- NbMo (space group No. 65): SCAN+rVV10 mean density of states in a window of roughly ±0.2 eV centred on E_F 0.593 states/eV per atom, average band velocity magnitude at E_F 7.910 10⁵ m/s
- Sr2Zn4InGaGe2 (space group No. 38): r²SCAN mean density of states in a window of roughly ±0.2 eV centred on E_F 0.224 states/eV per atom
- Sb4AlN5 (space group No. 119): LDA mean density of states in a window of roughly ±0.2 eV centred on E_F 0.280 states/eV per atom
- SrZrCu2Zn2 (space group P-3m1): HSE06 mean density of states in a window of roughly ±0.2 eV centred on E_F 0.559 states/eV per atom
- VIr2Rh (space group No. 123), -1% (110) biaxial strain: HSE06 mean density of states in a window of roughly ±0.2 eV centred on E_F 0.332 states/eV per atom, average band velocity magnitude at E_F 6.789 10⁵ m/s, total energy per atom referenced to zero strain 6.396 meV atom⁻¹, average in-plane stress (σ_xx + σ_yy)/2 (tensile > 0) -7.813 GPa
- CoAl3 (space group No. 123), in the unit cell of TiAl3: WC mean density of states in a window of roughly ±0.2 eV centred on E_F 0.494 states/eV per atom, average band velocity magnitude at E_F 5.828 10⁵ m/s
- β-tin, +1.5% uniaxial deformation along [100]: WC mean density of states in a window of roughly ±0.2 eV centred on E_F 0.487 states/eV per atom, average band velocity magnitude at E_F 12.47 10⁵ m/s
- ZrCoGe2 (space group No. 129): HSE06 mean density of states in a window of roughly ±0.2 eV centred on E_F 0.310 states/eV per atom, G_H 94.64 GPa, Hill-averaged Young's modulus 232.1 GPa, C11 253.4 GPa, C12 93.56 GPa, C13 94.67 GPa
- Nb2WMo (space group C2/m): rVV10 mean density of states in a window of roughly ±0.2 eV centred on E_F 0.721 states/eV per atom, average band velocity magnitude at E_F 6.398 10⁵ m/s
- Zn2GaAl2 (space group P-3m1): optB88-vdW mean density of states in a window of roughly ±0.2 eV centred on E_F 0.362 states/eV per atom
- MgTaN2 (space group No. 166): PBEsol mean density of states in a window of roughly ±0.2 eV centred on E_F 0.258 states/eV per atom, average band velocity magnitude at E_F 6.779 10⁵ m/s, G_H 160.6 GPa, Hill-averaged Young's modulus 391.2 GPa, C11 495.1 GPa, C12 123.5 GPa
- TaTiGe (space group No. 69): PBEsol mean density of states in a window of roughly ±0.2 eV centred on E_F 0.624 states/eV per atom, G_H 112.1 GPa, Hill-averaged Young's modulus 277.8 GPa, intraband plasma frequency ω_p (isotropic average) 3.713 eV, direction-averaged resistivity scaling figure of merit (ρ_0λ) 13.59 10⁻¹⁶ Ω m², Poisson's ratio (Voigt–Reuss–Hill average) 0.239
- Ta2Si (ditantalum silicide) (space group No. 140), +2.4% equibiaxial strain in (110), other strain components zero: optB86b-vdW mean density of states in a window of roughly ±0.2 eV centred on E_F 0.578 states/eV per atom
- WRuPtPd (space group No. 47): LDA mean density of states in a window of roughly ±0.2 eV centred on E_F 0.905 states/eV per atom, average band velocity magnitude at E_F 3.141 10⁵ m/s
- Sc2AuCuGe2 (space group No. 156): PBEsol mean density of states in a window of roughly ±0.2 eV centred on E_F 0.234 states/eV per atom, G_H 62.35 GPa, Hill-averaged Young's modulus 158.3 GPa, C11 211.6 GPa, C12 106.3 GPa, C13 59.26 GPa
- SrMgAg2In2 (space group No. 164), +3% shear deformation between [1-100] and [0001]: PBEsol mean density of states in a window of roughly ±0.2 eV centred on E_F 0.428 states/eV per atom, total energy per atom referenced to zero strain 1.150 meV atom⁻¹, shearing stress (τ) 0.526 GPa
- InGaAsSb (space group No. 11): HSE06 mean density of states in a window of roughly ±0.2 eV centred on E_F 0.310 states/eV per atom
- BaCo2Sb2 (space group No. 139), in the unit cell of BaRh2Sb2: HSE06 mean density of states in a window of roughly ±0.2 eV centred on E_F 0.459 states/eV per atom, spin polarization ratio near the Fermi energy -30.21 %, maximum site-projected spin moment 2.277 Bohr magnetons
- BaAl2Sn3 (space group No. 191): TM (remark: doubtful) mean density of states in a window of roughly ±0.2 eV centred on E_F 0.517 states/eV per atom
- AgBS2 (space group C2/m), on the lattice of AgBSe2: LDA mean density of states in a window of roughly ±0.2 eV centred on E_F 0.434 states/eV per atom
- Hf2As3S (space group No. 99): PBEsol mean density of states in a window of roughly ±0.2 eV centred on E_F 0.189 states/eV per atom, G_H 63.47 GPa, Hill-averaged Young's modulus 163.4 GPa, C11 188.8 GPa, C12 115.6 GPa, C13 72.98 GPa
- WRuCoNi (space group No. 47), +2% (001) biaxial strain: OFR2 mean density of states in a window of roughly ±0.2 eV centred on E_F 0.700 states/eV per atom, average band velocity magnitude at E_F 3.012 10⁵ m/s, spin polarization ratio near the Fermi energy -5.52 %, maximum site-projected spin moment 0.830 Bohr magnetons
- delta′-dititanium nitride, -1% (001) biaxial strain: MN15-L mean density of states in a window of roughly ±0.2 eV centred on E_F 0.352 states/eV per atom
- Sc4AsSb3 (space group No. 65): mBEEF mean density of states in a window of roughly ±0.2 eV centred on E_F 0.143 states/eV per atom